DFT results

With MACE-MPA-0 (machine-learned potential), we obtain for hexagonal CoMoAs<sub>2</sub> in No. 194 a modulus of rigidity (Hill average) of 88.63 GPa, a Hill Young's modulus E<sub>H</sub> of 228.4 GPa, a c<sub>11</sub> of 248.0 GPa, a c<sub>12</sub> of 116.3 GPa, a c<sub>13</sub> of 145.0 GPa and a c<sub>33</sub> of 347.7 GPa.
With PET-OMat-S (machine-learned potential), we obtain for rhombohedral BaSrFeRuO<sub>6</sub> in No. 166 ((2,2) superlattice) a modulus of rigidity (Hill average) of 79.29 GPa, a Hill Young's modulus E<sub>H</sub> of 201.5 GPa, a polycrystalline Poisson's ratio ν (Hill average) of 0.270, a polycrystalline longitudinal sound velocity of 6.384 km/s, an aggregate shear-wave velocity V<sub>S</sub> of 3.581 km/s and a Debye characteristic temperature from elastic data of 506.8 K.
Calculations on trigonal La<sub>2</sub>AuZnSiGe in No. 156 ((2,2) superlattice) with PET-MAD-S 1.6 (machine-learned potential) yield a modulus of rigidity (Hill average) of 39.74 GPa, a Hill Young's modulus E<sub>H</sub> of 100.9 GPa, a polycrystalline Poisson's ratio ν (Hill average) of 0.269, a polycrystalline longitudinal sound velocity of 4.071 km/s, an aggregate shear-wave velocity V<sub>S</sub> of 2.287 km/s and a Debye characteristic temperature from elastic data of 265.1 K.
With PET-OMat-S (machine-learned potential), we obtain for rhombohedral Rh<sub>2</sub>PtTi<sub>4</sub> in No. 166 a modulus of rigidity (Hill average) of 27.66 GPa, a Hill Young's modulus E<sub>H</sub> of 78.42 GPa, a c<sub>11</sub> of 233.6 GPa, a c<sub>12</sub> of 146.3 GPa, a c<sub>13</sub> of 116.6 GPa and a c<sub>33</sub> of 208.8 GPa.
With PET-MAD-S 1.6 (machine-learned potential), we obtain for monoclinic Cu<sub>6</sub>SiGe in No. 11 ((2,2) superlattice) a modulus of rigidity (Hill average) of 55.93 GPa, a Hill Young's modulus E<sub>H</sub> of 147.1 GPa, a polycrystalline Poisson's ratio ν (Hill average) of 0.315, a polycrystalline longitudinal sound velocity of 4.972 km/s, an aggregate shear-wave velocity V<sub>S</sub> of 2.584 km/s and a Debye characteristic temperature from elastic data of 376.7 K.
Calculations on tetragonal In<sub>4</sub>P<sub>2</sub>AsSb in No. 82 with SevenNet-0 (machine-learned potential) yield a modulus of rigidity (Hill average) of 16.26 GPa, a Hill Young's modulus E<sub>H</sub> of 43.39 GPa, a c<sub>11</sub> of 62.19 GPa, a c<sub>12</sub> of 34.49 GPa, a c<sub>13</sub> of 35.09 GPa and a c<sub>33</sub> of 59.58 GPa.
Calculations on orthorhombic Hf<sub>3</sub>SnN in No. 63 with PET-OMat-S (machine-learned potential) yield a modulus of rigidity (Hill average) of 59.03 GPa, a Hill Young's modulus E<sub>H</sub> of 155.1 GPa, a highest zone-center phonon frequency of the computed cell of 497.6 cm⁻¹, a polycrystalline Poisson's ratio ν (Hill average) of 0.313, a polycrystalline longitudinal sound velocity of 4.171 km/s and an aggregate shear-wave velocity V<sub>S</sub> of 2.175 km/s.
Calculations on orthorhombic Ti<sub>2</sub>ZnO in No. 63 with SevenNet-0 (machine-learned potential) yield a modulus of rigidity (Hill average) of 54.93 GPa, a Hill Young's modulus E<sub>H</sub> of 143.1 GPa, a highest zone-center phonon frequency of the computed cell of 432.4 cm⁻¹, a polycrystalline Poisson's ratio ν (Hill average) of 0.303, a polycrystalline longitudinal sound velocity of 5.775 km/s and an aggregate shear-wave velocity V<sub>S</sub> of 3.071 km/s.
With HSE06+D3, we obtain for orthorhombic SiS<sub>2</sub> in No. 72 a modulus of rigidity (Hill average) of 6.94 GPa, a Hill Young's modulus E<sub>H</sub> of 17.72 GPa and a polycrystalline Poisson's ratio ν (Hill average) of 0.277.
With SevenNet-l3i5 (machine-learned potential), we obtain for trigonal Mg<sub>2</sub>Y<sub>3</sub>Zn in No. 164 a modulus of rigidity (Hill average) of 18.75 GPa, a Hill Young's modulus E<sub>H</sub> of 49.46 GPa, a c<sub>11</sub> of 75.87 GPa, a c<sub>12</sub> of 35.80 GPa, a c<sub>13</sub> of 25.18 GPa and a c<sub>33</sub> of 85.21 GPa.
With PET-OMAD-S+D3(BJ) (machine-learned potential), we obtain for trigonal CsKBa<sub>2</sub>Sb<sub>2</sub> in No. 164 ((1,1) superlattice) a modulus of rigidity (Hill average) of 19.53 GPa, a Hill Young's modulus E<sub>H</sub> of 47.28 GPa, a highest zone-center phonon frequency of the computed cell of 123.1 cm⁻¹, a polycrystalline Poisson's ratio ν (Hill average) of 0.210, a polycrystalline longitudinal sound velocity of 3.188 km/s and an aggregate shear-wave velocity V<sub>S</sub> of 1.930 km/s.
With MACE-MPA-0 (machine-learned potential), we obtain for SrLiCuO2 in Imma (1 + 1 superlattice) a modulus of rigidity (Hill average) of 32.05 GPa, a Hill Young's modulus E<sub>H</sub> of 84.05 GPa, a highest zone-center phonon frequency of the computed cell of 700.5 cm⁻¹, a polycrystalline Poisson's ratio ν (Hill average) of 0.311, a polycrystalline longitudinal sound velocity of 5.183 km/s and an aggregate shear-wave velocity V<sub>S</sub> of 2.712 km/s.
With PET-MAD-S 1.6 (machine-learned potential), we obtain for orthorhombic TaNb<sub>2</sub>SiGe in No. 65 ((2,2) superlattice) a modulus of rigidity (Hill average) of 96.72 GPa, a Hill Young's modulus E<sub>H</sub> of 244.1 GPa, a highest zone-center phonon frequency of the computed cell of 404.2 cm⁻¹, a polycrystalline Poisson's ratio ν (Hill average) of 0.262, a polycrystalline longitudinal sound velocity of 5.585 km/s and an aggregate shear-wave velocity V<sub>S</sub> of 3.172 km/s.
With MACE-MPA-0 (machine-learned potential), we obtain for trigonal LaZrCo<sub>2</sub>Si<sub>2</sub> in No. 164 a modulus of rigidity (Hill average) of 59.30 GPa, a Hill Young's modulus E<sub>H</sub> of 152.0 GPa, a c<sub>11</sub> of 226.3 GPa, a c<sub>12</sub> of 95.83 GPa, a c<sub>13</sub> of 55.09 GPa and a c<sub>33</sub> of 192.7 GPa.
With PET-MAD-S 1.6 (machine-learned potential), we obtain for rhombohedral Cd<sub>2</sub>ScN in No. 166 a modulus of rigidity (Hill average) of 33.42 GPa, a Hill Young's modulus E<sub>H</sub> of 88.35 GPa, a c<sub>11</sub> of 130.8 GPa, a c<sub>12</sub> of 46.38 GPa, a c<sub>13</sub> of 63.08 GPa and a c<sub>33</sub> of 140.6 GPa.
With PET-OMAD-S (machine-learned potential), we obtain for HfRhPdAg in Pmmm a modulus of rigidity (Hill average) of 81.89 GPa, a Hill Young's modulus E<sub>H</sub> of 213.1 GPa, a highest zone-center phonon frequency of the computed cell of 208.7 cm⁻¹, a polycrystalline Poisson's ratio ν (Hill average) of 0.301, a polycrystalline longitudinal sound velocity of 4.684 km/s and an aggregate shear-wave velocity V<sub>S</sub> of 2.500 km/s.
With r2SCAN, we obtain for tetragonal MnCoFe<sub>2</sub>Al<sub>8</sub> in No. 123 ((1,1) superlattice) (remark: doubtful) a modulus of rigidity (Hill average) of 61.53 GPa, a Hill Young's modulus E<sub>H</sub> of 150.3 GPa, a c<sub>11</sub> of 91.22 GPa, a c<sub>12</sub> of 81.57 GPa, a c<sub>13</sub> of 79.12 GPa and a c<sub>33</sub> of 186.1 GPa.
Calculations on cubic NbIrSi in No. 216 with HSE06 yield a modulus of rigidity (Hill average) of 99.05 GPa, a Hill Young's modulus E<sub>H</sub> of 259.6 GPa, a c<sub>11</sub> of 329.6 GPa, a c<sub>12</sub> of 177.6 GPa, a c<sub>44</sub> of 118.3 GPa and a polycrystalline Poisson's ratio ν (Hill average) of 0.310.
Calculations on Y2Cr2In in Cmmm with PET-OMat-S (machine-learned potential) (remark: doubtful: it relaxed to a cell whose proportions differ from the given one's by over 8%) yield a modulus of rigidity (Hill average) of 25.40 GPa, a Hill Young's modulus E<sub>H</sub> of 67.39 GPa, a highest zone-center phonon frequency of the computed cell of 290.6 cm⁻¹, a polycrystalline Poisson's ratio ν (Hill average) of 0.326, a polycrystalline longitudinal sound velocity of 4.150 km/s and an aggregate shear-wave velocity V<sub>S</sub> of 2.107 km/s.
With r2SCAN, we obtain for MgZnO2 in P3m1 (3 + 3 superlattice) a modulus of rigidity (Hill average) of 46.44 GPa, a Hill Young's modulus E<sub>H</sub> of 125.2 GPa, a polycrystalline Poisson's ratio ν (Hill average) of 0.347, a polycrystalline longitudinal sound velocity of 6.815 km/s, an aggregate shear-wave velocity V<sub>S</sub> of 3.295 km/s and a Debye characteristic temperature from elastic data of 484.2 K.
Calculations on orthorhombic Ni<sub>2</sub>N in No. 58 with SevenNet-0 (machine-learned potential) (remark: doubtful: it relaxed to a cell whose proportions differ from the given one's by over 8%) yield a modulus of rigidity (Hill average) of 24.85 GPa, a Hill Young's modulus E<sub>H</sub> of 71.79 GPa, a highest zone-center phonon frequency of the computed cell of 443.2 cm⁻¹, a polycrystalline Poisson's ratio ν (Hill average) of 0.445, a polycrystalline longitudinal sound velocity of 5.686 km/s and an aggregate shear-wave velocity V<sub>S</sub> of 1.793 km/s.
With Stillinger-Weber (force field), we obtain for trigonal Hg<sub>3</sub>ZnSe<sub>2</sub>Te<sub>2</sub> in No. 156 a modulus of rigidity (Hill average) of 18.04 GPa, a Hill Young's modulus E<sub>H</sub> of 48.25 GPa, a c<sub>11</sub> of 72.88 GPa, a c<sub>12</sub> of 37.94 GPa, a c<sub>13</sub> of 35.68 GPa and a c<sub>33</sub> of 81.57 GPa.
Calculations on orthorhombic Mn<sub>2</sub>NiPdAl<sub>4</sub> in No. 47 ((1,1) superlattice) with MACE-MPA-0 (machine-learned potential) yield a modulus of rigidity (Hill average) of 49.83 GPa, a Hill Young's modulus E<sub>H</sub> of 129.6 GPa, a polycrystalline Poisson's ratio ν (Hill average) of 0.300, a polycrystalline longitudinal sound velocity of 5.378 km/s, an aggregate shear-wave velocity V<sub>S</sub> of 2.875 km/s and a Debye characteristic temperature from elastic data of 404.7 K.
With PET-OMat-S (machine-learned potential), we obtain for monoclinic U<sub>2</sub>CuNiP<sub>4</sub> in No. 11 ((2,2) superlattice) a modulus of rigidity (Hill average) of 71.39 GPa, a Hill Young's modulus E<sub>H</sub> of 180.3 GPa, a polycrystalline Poisson's ratio ν (Hill average) of 0.263, a polycrystalline longitudinal sound velocity of 4.894 km/s, an aggregate shear-wave velocity V<sub>S</sub> of 2.775 km/s and a Debye characteristic temperature from elastic data of 363.3 K.
With PET-MAD-S 1.6+D3(BJ) (machine-learned potential), we obtain for orthorhombic KRbBr<sub>2</sub>F<sub>2</sub> in No. 65 ((1,1) superlattice) a modulus of rigidity (Hill average) of 9.39 GPa, a Hill Young's modulus E<sub>H</sub> of 25.07 GPa, a polycrystalline Poisson's ratio ν (Hill average) of 0.335, a polycrystalline longitudinal sound velocity of 3.245 km/s, an aggregate shear-wave velocity V<sub>S</sub> of 1.617 km/s and a Debye characteristic temperature from elastic data of 185.1 K.
With MACE-MPA-0 (machine-learned potential), we obtain for orthorhombic Co<sub>3</sub>Ni<sub>3</sub>Pt<sub>2</sub> in No. 59 ((2,2) superlattice) a modulus of rigidity (Hill average) of 104.3 GPa, a Hill Young's modulus E<sub>H</sub> of 270.1 GPa, a polycrystalline Poisson's ratio ν (Hill average) of 0.295, a polycrystalline longitudinal sound velocity of 5.343 km/s, an aggregate shear-wave velocity V<sub>S</sub> of 2.882 km/s and a Debye characteristic temperature from elastic data of 415.1 K.
Calculations on tetragonal BaMg<sub>2</sub>CuIn in No. 107 with MACE-MPA-0 (machine-learned potential) yield a modulus of rigidity (Hill average) of 14.82 GPa, a Hill Young's modulus E<sub>H</sub> of 38.57 GPa, a c<sub>11</sub> of 48.27 GPa, a c<sub>12</sub> of 20.59 GPa, a c<sub>13</sub> of 28.30 GPa and a c<sub>33</sub> of 40.34 GPa.
Calculations on RhPt2Ga2 in Cmmm with PET-OMat-S (machine-learned potential) yield a modulus of rigidity (Hill average) of 31.81 GPa, a Hill Young's modulus E<sub>H</sub> of 89.80 GPa, a highest zone-center phonon frequency of the computed cell of 222.3 cm⁻¹, a polycrystalline Poisson's ratio ν (Hill average) of 0.411, a polycrystalline longitudinal sound velocity of 3.918 km/s and an aggregate shear-wave velocity V<sub>S</sub> of 1.520 km/s.
Calculations on orthorhombic HfZrGa<sub>2</sub>Sn<sub>4</sub> in No. 67 ((2,2) superlattice) with PET-OMAD-S (machine-learned potential) yield a modulus of rigidity (Hill average) of 24.36 GPa, a Hill Young's modulus E<sub>H</sub> of 67.06 GPa, a polycrystalline Poisson's ratio ν (Hill average) of 0.377, a polycrystalline longitudinal sound velocity of 3.732 km/s, an aggregate shear-wave velocity V<sub>S</sub> of 1.660 km/s and a Debye characteristic temperature from elastic data of 202.9 K.
With PET-MAD-S 1.6 (machine-learned potential), we obtain for Sc2ZnSe in Cmcm a modulus of rigidity (Hill average) of 38.01 GPa, a Hill Young's modulus E<sub>H</sub> of 97.35 GPa, a highest zone-center phonon frequency of the computed cell of 235.0 cm⁻¹, a polycrystalline Poisson's ratio ν (Hill average) of 0.281, a polycrystalline longitudinal sound velocity of 5.064 km/s and an aggregate shear-wave velocity V<sub>S</sub> of 2.797 km/s.
Calculations on cubic V<sub>6</sub>GaIr in No. 210 ((2,2) superlattice) with MACE-MPA-0 (machine-learned potential) yield a modulus of rigidity (Hill average) of 82.73 GPa, a Hill Young's modulus E<sub>H</sub> of 209.0 GPa, a polycrystalline Poisson's ratio ν (Hill average) of 0.263, a polycrystalline longitudinal sound velocity of 5.424 km/s, an aggregate shear-wave velocity V<sub>S</sub> of 3.075 km/s and a Debye characteristic temperature from elastic data of 427.9 K.
Calculations on Cu3Ag3Al2 in Pmm2 (1 + 1 superlattice) with SevenNet-l3i5 (machine-learned potential) yield a modulus of rigidity (Hill average) of 27.59 GPa, a Hill Young's modulus E<sub>H</sub> of 76.44 GPa, a highest zone-center phonon frequency of the computed cell of 255.8 cm⁻¹, a polycrystalline Poisson's ratio ν (Hill average) of 0.385, a polycrystalline longitudinal sound velocity of 4.322 km/s and an aggregate shear-wave velocity V<sub>S</sub> of 1.866 km/s.